Within HSE06+D3(BJ)//r2SCAN+rVV10, Y/anatase TiO2(101) (single adatom, bare surface) (remark: the same calculation in r2SCAN+rVV10 missed its lab check on metal adatoms; the adatom is metastable, as it's lower once it enters or rearranges the surface; the program warned about an electronic state) is found to have an E_ad, free-atom reference (negative for exothermic adsorption) of -5.411 eV.
Within r2SCAN+rVV10, Ba-Mo co-doped m-ZrO2 (P21/c), 3.12 cat% Ba and 3.12 cat% Mo (stress-free, one quasi-random Zr30BaMoO64 cell) is found to have a crystallographic density of 5.885 g/cc and an effective polar phonon frequency ω_eff of 332 cm⁻¹.
Within r2SCAN+rVV10//rev-vdW-DF2, the reaction NiCp(NO)* → Ni(NO)* + (Cp)* on Ni/Si-terminated NiSi(010) (axes b < a < c) (remark: this method puts whole depositions too far uphill) is found to have an energy change of the surface reaction, each species adsorbed on its own of -0.68 eV.
Within RPBE//rev-vdW-DF2, the reaction Mo(NH3)I2* → Mo(NH2)I2* + H* on Mo/N-terminated β-Mo2N(001) (remark: this method puts whole depositions too far uphill; the program warned about an electronic state) is found to have an energy change of the surface reaction, each species adsorbed on its own of -0.38 eV.
Within rev-vdW-DF2//r2SCAN+rVV10, the removal of one surface atom as Si(g) on Si(111), with one OH on each top Si atom (1.15 nm² cell) (remark: not checked against measurements; an upper bound) is found to have a removal energy at the easiest site found, with any ligands taken from the surface of 6.67 eV.
Within r2SCAN on HSE06 geometries, the nitrogen–tungsten complex (N(O)–W(Hf)) in ordered Hf0.5Zr0.5O2 (Pc) (polar orthorhombic phase, Hf and Zr in alternate (001) planes, charge 0, spin 1/2, on the O site with 2 Hf and 1 Zr at a mean 2.11 Å, about C1 symmetry, nucleus: O with 1 W at 2.01 Å, 1 Hf at 2.05 Å and 1 Zr at 2.19 Å, 2.01 Å from the atom with the most spin) (remark: in a test radical the isotropic part was over 25% off the all-electron value) is found to have an isotropic part of the ¹⁷O hyperfine tensor of -2.90 MHz and a ¹⁷O anisotropic hfi parameter (A∥ − a)/2 of -4.49 MHz.
antipolar orthorhombic (Pbca) Hf0.5Zr0.5O2 with Eu on 6.25% of the cation sites and compensating vacancies on 1.56% of the O sites (stress-free, one quasi-random Hf15Zr15Eu2O63 cell) was studied in r2SCAN (remark: not checked against measurements), where its relative energy (polar Pca2_1 phase = 0) equals -8.4 meV per formula unit.
The ligand transfer F* + SiH4 → H* + SiH3F, which hands H to a top Hf atom (originally bonded to 5 F and 3 O) on fluorinated monoclinic HfO2(-111), with 18.3 F per nm² (1.31 nm² cell) was studied in ωB97M-V//r2SCAN+rVV10 (remark: not checked against measurements; the product has a lower form; the starting site has a lower form; the surface is metastable, as it has a lower form), where its energy of reaction between the separated reactants and the separated products equals 0.99 eV and its E_des of the gaseous product equals 0.25 eV.
Within HSE06, an O atom (bonded to 2 Si at 1.63 to 1.64 Å with an angle of 136°; 5.8 Å from the defect's centre; 1.5 Å into the amorphous SiO2 from the SiO2/HfO2 interface nearest the channel's lower face) at interstitial H (charge +1; 0.2 Å into the amorphous SiO2 from the SiO2/HfO2 interface nearest the channel's lower face) in a stack of HfO2/SiO2 on Si(110) (remark: one small model of the interface) is found to have an oxygen partial atomic charge (IAO scheme, ground state) of -0.92 e.
Ni(tmeda)Cl2 adsorbed on Al-terminated Ni2Al3(10-11) (tmeda: tetramethylethylenediamine) was studied in rev-vdW-DF2 (remark: this method missed its lab check on binding energies), where its adsorption free energy in the harmonic approximation at 200 °C and 10 Pa equals -3.57 eV, its adsorption free energy in the harmonic approximation at 300 °C and 10 Pa equals -3.29 eV and its adsorption free energy in the harmonic approximation at 400 °C and 10 Pa equals -3.02 eV.
Within HSE06 ΔSCF on r2SCAN+rVV10 geometries, an O atom (in ClMoO2; bonded to Mo, and to Y of the surface) of reacted MoO2Cl2 (split into ClMoO2 (on O and Y) and Cl (on Y)) on fluorinated (111) face of bixbyite-structured Y2O3 carrying 3.1 bridging fluorine atoms per square nanometer (coverage 0.52 per nm²) (remark: not checked against measurements; other products may be lower; less sure, as electrons probably drifted into a level that the hole pulls down) is found to have an O 1s binding energy shift relative to O bonded to Mo in gas-phase MoO2Cl2 of -1.98 eV.
F on O's site next to a vacancy of O in HfSiO4 (I41/amd) (charge -2, spin 1/2, about Cs symmetry, nucleus: Hf with 6 O at 2.09 to 2.33 Å and 1 F at 2.23 Å, 3.4 Å from the atom with the most spin) was studied in HSE06 (remark: hardly checked against measurements for such a metal; the orbital term is left out, and may be large; the isotropic part lacks core polarization), where its hafnium-177 hyperfine interaction tensor eigenvalue closest to zero equals -14.4 MHz, its ¹⁷⁷Hf principal hyperfine coupling constant (middle by magnitude) equals -15.5 MHz and its ¹⁷⁷Hf HFC principal value A_ii (greatest in magnitude) equals -16.7 MHz.
Within r2SCAN ΔSCF on r2SCAN+rVV10 geometries, a surface O atom (bonded to H and Ga, and to Ga of the adsorbate; 0.3 Å below the adsorbate-free surface's top heavy atom) beside the adsorbed product of the step O-GaMe2* + N2O → O-GaMe(OMe)* + N2 (earlier: GaMe3 binds at O-H and loses Me as CH4) on hydroxylated β-Ga2O3(010), with 5.8 terminal OH and 5.8 bridging OH per nm² (coverage 0.73 per nm²) (remark: its lab check passed, but had no case like this; the product may have lower forms) is found to have an O 1s binding energy (referenced to the vacuum level of the adsorbate-free surface, calibrated to one measured line) of 537.89 eV, an O 1s CLS relative to the substrate component of 2.15 eV, an initial-state contribution to the O 1s core-level shift relative to the substrate peak of 1.25 eV and an O 1s XPS shift due to final-state effects, measured from the substrate's own peak of 0.90 eV.
Within ωB97M-V//ωB97X-D3(BJ), the gas-phase dissociative electron attachment e⁻ + GeCpCl3 → GeCpCl2⁻ + Cl (remark: not checked against measurements) is found to have a 0 K thermochemical limit for the reaction of 0.44 eV.
Within HSE06 on r2SCAN+rVV10 geometries, the 2H polytype of WSe2 (P63/mmc) with vanadium replacing 12.5% of the tungsten (2.0×10²¹ dopant atoms per cm³) (bulk layered crystal, periodic array of neutral dopants, at the undoped r2SCAN+rVV10 lattice, no spin-orbit coupling) (remark: not checked against measurements) is found to have a spin magnetic moment per dopant atom of 1 Bohr magnetons, a site-projected magnetic moment of V of 1.09 Bohr magnetons and a spin magnetic moment on the atoms coordinating V of -0.22 Bohr magnetons.
Within rev-vdW-DF2, the reaction SiC(CH3)(NCH3)2* → Me-amd* + Si* on Ni(111) (Me-amd: N,N'-dimethylacetamidinate) (remark: the saddle has no imaginary mode on a rigid slab) is found to have a r(C···Si) of the scissile bond in the transition structure of 2.29 angstrom, a Q_ads^TS (Bader, net) of -0.19 e and a zero-point energy correction to the forward activation energy of -0.02 eV.
wz-GaN:Ca,Ti with 8.33% Ca and 8.33% Ti as percentages of all cation sites ((0001) film at 0% biaxial strain, one quasi-random Ga40Ca4Ti4N48 cell) was studied in r2SCAN+rVV10 (remark: not checked against measurements), where its static k value perpendicular to the c-axis at fixed strain equals 10.69 and its static relative permittivity ε_r along c at constant strain equals 13.01.
Within LAK on r2SCAN geometries, a Zn atom (bonded to 4 O at 1.95 to 2.04 Å) in amorphous In-Ga-Zn oxide (In:Ga:Zn = 2:1:3) (defect-free, quenched sample 4) (remark: such values missed their lab check; a learned potential made the glass) is found to have a ⁶⁷Zn NMR quadrupolar coupling parameter C_Q of -13.4 MHz.
An ordered monolayer of the carboxylic acid C8H8O2 (R-COOH → RCOO* + ½ H2, R = benzyl) on adsorbate-free Rh(111) surface (4.6 molecules per nm², 2 per cell) was studied in rev-vdW-DF2 (remark: this kind of calculation missed its lab check; such tilts were far too large), where its avg. tail tilt vs. surface normal equals 47.5 °.
Within r2SCAN+rVV10//rev-vdW-DF2, cleavage of SiH3Cl* into SiH3* and Cl* on CoSi(100) with Co/Si termination and 1.9 preadsorbed Cp per nm² (1.56 nm² cell) (remark: the same calculation in rev-vdW-DF2 missed its lab check on clean surfaces' barriers; the barrier may be too high, as the path starts above the reactants' lowest state; the slab's lower magnetic state isn't used) is found to have an activation barrier for the back reaction starting from separately adsorbed products of 0.75 eV and an E_TS − E(gas-phase reactant) of -1.29 eV.
The beryllium–oxygen complex (Be(Si)–O(i)) in 4H-CSi (4H polytype, charge -1, spin 1/2, on the quasi-cubic site of Si, about Cs symmetry, nucleus: Be with 1 O at 1.78 Å and 3 C at 1.82 to 1.92 Å, part of the defect, 2.47 Å from the atom with the most spin) was studied in HSE06, where its spin-up minus spin-down p occupation in the atom's PAW sphere equals -0.001 electrons.
isolated Ca atom on defective free-standing ML 1T-SnS2 (one V_S, upper S sublayer) was studied in r2SCAN+rVV10 (remark: this method missed its lab check), where its energy at the penetration transition state, referenced to the free atom equals -3.11 eV, its energy of the penetration transition state referenced to bulk Ca equals -0.87 eV and its saddle-point energy for permeation through the sheet, relative to an adatom on the pristine sheet equals 1.00 eV.
Zr(CH3)2Cp2 adsorbed on Si-terminated ZrSi2(021) (axes c < a < b) was studied in rev-vdW-DF2, where its adsorption-induced change in zero-point energy equals 0.05 eV, its total net Bader charge summed over the adsorbate atoms equals -0.11 e, its Δφ on adsorption at 1.53 nm² per adsorbate equals -1.61 eV and its harmonic ν_max of the adsorbate equals 3161 cm⁻¹.
Rh on Si's site in zinc-blende GeSi (F-43m) (ordered model, neutral, 1 unpaired electron) was studied in r2SCAN (remark: rough, as its electronic state depends on the k-points), where its off-center displacement of Rh equals 0.07 angstrom.